DFT results

formula & symmetry & system & method & remark & result \\
\hline
magnesium-doped tetragonal HfO2 (space group P42/nmc) with Mg on 3.12% of its cation sites and compensating vacancies on 1.56% of its O sites & - & -1% biaxial strain relative to the polar phase's (001) plane, lowest-energy orientation for this phase, one Hf31MgO63 SQS cell & r²SCAN & the same calculation in r2SCAN+rVV10 missed its lab check; the tetragonal cell is distorted, and is tetragonal only on average & direction-averaged clamped-strain static permittivity 27.4; static permittivity normal to the film at fixed strain, with its fourfold axis in the film's plane 32.6; lowest principal static dielectric constant at constant strain 20.4; intermediate principal static dielectric constant (strain-clamped) 26.9; highest principal component of the static clamped-strain permittivity 35.0 \\
gas-phase reaction Sn(nPr)4 → SnH(nPr)3 + propene & - & - & transition-state theory on ωB97M-V//PBE0-D3(BJ) & not checked against measurements & base-10 logarithm of the high-pressure limiting rate constant (in s⁻¹) at 200 °C -19.9; base-10 logarithm of the high-pressure limiting rate constant (in s⁻¹) at 300 °C -13.9; base-10 logarithm of the high-pressure limiting rate constant (in s⁻¹) at 400 °C -9.7 \\
hydrolysis of the Si-Si bond in Si(SiH3)3-SiH3 (a cluster model of silicon) in aqueous solution & - & extra explicit H2O: 3, medium: pure water, mechanism: direct with no adduct & ωB97M-V/SMD//B3LYP-D4 & this method missed its lab check & ΔG of the reactant complex vs. separated reactants (25 °C) 21.3 kJ/mol; Gibbs energy of activation Δ‡G at 25 °C for step 1 (silicon–oxygen bond formation, silicon–silicon bond cleavage and hydrogen transfer) referenced to the separated reactants 155.4 kJ/mol; G(intermediate) − G(separated reactants) at 25 °C (bond broken, new group on the center) 141.0 kJ/mol; free energy of the product complex with respect to the isolated reactants at 25 °C -18.6 kJ/mol \\
reaction Ni(EtCp)2* + O* → Ni(cyclo[C(CHCH3)CHCHCHCH])(EtCp)* + OH* on Ni(111) & - & - & harmonic transition-state theory on r²SCAN+rVV10//rev-vdW-DF2 & the same calculation in rev-vdW-DF2 missed its lab check on barriers; its magnetic state may differ from rev-vdW-DF2's; the barrier may be too low, as DFT didn't follow the whole path & log10 of the reverse rate constant in s⁻¹ at 300 °C, per site at unit coverages -9.3 \\
TiN (100), bare & - & MoCl5 adsorbed on a full inhibitor layer of 1,2,4-triazole (bound by triazole → C2H2N3* + ½ H2; 5.6 per nm²), less one molecule per cell,, surface cell area 1.78 nm² & r²SCAN+rVV10 & not checked against measurements & molecular adsorption energy (negative if bound) -1.52 eV \\
zinc-blende GaP & F-43m, No. 216 & H interstitial, charge 0, spin 1/2, about C3v symmetry, nucleus: P with 4 Ga at 2.36 to 2.37 Å, 2.37 Å from the atom with the most spin, mean of 3 alike & DD-PBE0 on HSE06 geometries & this charge is never the stable one & integrated spin magnetization in the atom's Voronoi volume 0.042 electrons \\
α-quartz SiO2(0001) with 9.7 geminal silanols per nm² & - & etch step (*O)2SiF2 + HCOOH(g) → (*O)SiF2(OCHO) + *OH (HCOOH breaking the Si-O back bond), 1.44 nm² cell & r²SCAN+rVV10 & - & r(Si-O) at the TS, bond formed 1.81 angstrom; r(O-H) at the TS, bond formed 1.04 angstrom; O-H separation at the saddle point (bond broken in the reaction) 1.48 angstrom; Si-O separation at the saddle point (bond broken in the reaction) 1.89 angstrom; minimum possible magnitude of the TS imaginary frequency 50 1/cm \\
HfF4(s) & C2/c & etch reaction HfF4(s) + 2 HCl(g) → HfF2Cl2(g) + 2 HF(g) & rev-vdW-DF2//r²SCAN+rVV10 & only r2SCAN+rVV10 has a lab check's verdict & net reaction energy per atom removed 2.39 eV \\
C & Fd-3m & Al on C's site, charge +1, 2 unpaired electrons, no free-carrier scattering, 1e20 defects/cm³ & HSE06 (partly with r²SCAN force constants) + T-matrix and Boltzmann transport & the same calculation in r2SCAN missed its lab check on dopants that give free carriers; leaves out scattering by the defect's spin or reorientation; rough, as its spin state depends on the k-points & relative decrease in lattice thermal conductivity κL at room temperature 73 %; excess thermal resistivity at room temperature 1.0 m K/kW \\
[MoO2(C6H4O2)(OH)(H2O)]− in water & - & distorted octahedral, singlet, ligand bound by 2 phenolic O; ligand, in any protonation state: catecholate & ωB97M-V/SMD//B3LYP-D4 with no outer waters & - & lowest Wiberg bond order from Mo to the ligand's phenolic O 0.43; highest Wiberg bond order from Mo to the ligand's phenolic O 0.61; smallest Mo–O Wiberg index among the oxo groups 1.64; maximum molybdenum–oxo bond order (Wiberg) 1.65; WBI(Mo–OH) 0.74; Wiberg bond order between Mo and coordinated water 0.11 \\
clean InN(11-20) & - & reaction Zn (adatom) + In (top layer) → Zn (top layer) + In (adatom) (incorporation of an adatom), 1.40 nm² cell & r²SCAN+rVV10 & - & d_avg(Zn–host) for the Zn adatom's bonds 2.52 angstrom; ⟨r⟩ of the Zn–host bonds with Zn embedded in the topmost layer 1.96 angstrom \\
gas-phase ion-pair formation e⁻ + CF2=CFCH=CH2 → CF2CFCHCH⁺ (rearranged) + H⁻ + e⁻ & - & parent molecule: 1,1,2-trifluoro-1,3-butadiene & PBE0-D3(BJ)//ωB97X-D3(BJ) & not checked against measurements & thermodynamic threshold energy at 0 K 11.25 eV \\
WSi2 & I4/mmm, No. 139 & randomly distributed substitutional W on Si sites, c = 12.2/100 per lattice site, or 18% relative to Si sites only, static ions, directional average & r²SCAN + Kubo-Greenwood on PBEsol geometries & not checked against measurements; the true value may be far higher, owing to localization; the host has few or slow carriers, so it may be off severalfold; spin-orbit coupling, which is left out, would probably raise it; a cell changed shape, which a film might not allow & residual resistivity ρ0 317 μΩ cm; ratio of residual resistivity ρ0 to defect content 26 μΩ cm per % of sites \\
gas-phase silylation Ir(Me-amd)(CO)2 + SiH4 → Ir(SiH3)(CO)2 + HMe-amd & - & HMe-amd: N,N'-dimethylacetamidine, Me-amd: N,N'-dimethylacetamidinate & ωB97M-V//ωB97X-D3(BJ) & - & Eckart tunneling correction factor for the highest transition state at 100 °C 1; Eckart tunneling correction factor for the highest transition state at 200 °C 1; Eckart tunneling correction factor for the highest transition state at 300 °C 1; Eckart tunneling correction factor for the highest transition state at 400 °C 1 \\
Si–Ge bond cleavage in SiH(OH)2-GeH3 (a cluster model of SiGe) by HF2⁻ in aqueous solution & - & with 3 extra explicit water molecules and 1 M etchant, via an associative route & ωB97M-V/C-PCM//B3LYP-D4 & this method missed its lab check; the change with temperature is unreliable; ωB97M-V's barriers for Ge and SiGe are far above those from measured etch rates & log10 of the Eyring rate constant per bond (s⁻¹) at 80 °C and 1 M etchant 3.6 \\
reaction P(SH)2(g) + e⁻ → P(SH)⁺(g) + SH(g) + 2e⁻ & - & - & r²SCAN-D4//ωB97X-D3(BJ) & not checked against measurements & thermodynamic threshold energy at 0 K 11.11 eV \\
a free-standing (010) film of 2 cation layers cut from non-polar orthorhombic (Pbcn) Hf0.5Zr0.5O2 & - & indexed on a 4.9 × 5.7 × 5.2 Å cell, Hf and Zr in alternate planes, bare & r²SCAN+rVV10 & not checked against measurements; it may have no barrier to the lower form; only metastable & average bond length of 2-fold coordinated O at the surface with the lower vacuum level 1.99 angstrom; ⟨q_Bader⟩ of O bound to 2 cations at the lower-E_vac surface -1.26 e; average bond length of 3-fold coordinated O at the surface with the lower vacuum level 2.08 angstrom; ⟨q_Bader⟩ of O bound to 3 cations at the lower-E_vac surface -1.29 e \\
reaction CH* → C* + H* on Al/Sc-terminated Al3Sc(111) precovered with 14.6 N per nm² & - & supercell area of 1.16 nm² & RPBE//rev-vdW-DF2 & the surface itself rearranges; the layer rearranges into a higher form than its reference, and a lower one may exist; the layer rearranges into a lower form than its reference; the layer has a lower arrangement that the search missed; the barrier may be too high, as the path starts above the reactants' lowest state; counts from the reactant's rearranged layer; may include a further rebuilding of the surface & reverse barrier referenced to the products adsorbed separately 3.21 eV \\
the gas-phase dissociative ionization e⁻ + InF(NH2)2 → In(NH2)2 + F⁺ + 2 e⁻ & - & - & B2GP-PLYP-D3(BJ)//ωB97X-D3(BJ) & not checked against measurements & thermodynamic threshold energy at 0 K 22.22 eV \\
the second transition state in the aqueous cleavage of the Nb-O bond of NbO(OH)2-ONbO(OH)2 (a cluster model of Nb2O5) by H3PO4 & - & 3 further explicit waters, etchant at 1 mol/L, a path on which the metal first binds the new group; at this point: H transfer & B3LYP-D4/C-PCM & - & niobium–oxygen separation along the bond to the leaving group 1.947 angstrom; imag. freq. (abs. value) 328 1/cm \\
(2×2)-O_fcc/Ir(111) at θ_O = 0.25 & - & intact adsorbed MoO2Cl2, θ = 0.98 nm⁻² & r²SCAN on r²SCAN+rVV10 geometries & a bond of the surface opens & adsorbate-modified work function 6.04 eV \\
CaRh3B2 & P6/mmm, No. 191 & structure optimized with r2SCAN & r²SCAN + spin-orbit coupling + Boltzmann transport with a constant relaxation time & the same calculation in r2SCAN missed its lab check on Hall coefficients for a constant mean free path; a component's sign depends on the scattering that is assumed & ordinary Hall coefficient for B ∥ a and ωcτ ≪ 1 at 295 K (RH < 0 for electrons) 3.62 ×10⁻¹⁰ m³/C; weak-field ordinary Hall constant at 295 K for a c-axis field (positive if hole-like) 3.36 ×10⁻¹⁰ m³/C; ordinary Hall coefficient R0 in the weak-field limit at 295 K, averaged over directions (negative for electron-like carriers) 3.53 ×10⁻¹⁰ m³/C \\
amorphous mixed oxide of indium, gallium and zinc in the atomic proportions 4:2:3 & - & O atom (bonded to 3 In and 1 Zn at 2.09 to 2.35 Å), sample 6, generated by quenching, no defect introduced & r²SCAN & such values missed their lab check; a learned potential made the glass & ¹⁷O quadrupole coupling constant (C_Q) -2.23 MHz; ηQ 0.84 \\
gas-phase dissociation Ti(SiCl3)Cl3⁺ (rearranged) → TiCl3⁺ + SiCl3 & - & - & ωB97M-V//ωB97X-D3(BJ) & not checked against measurements & dissociation energy D_0 3.43 eV \\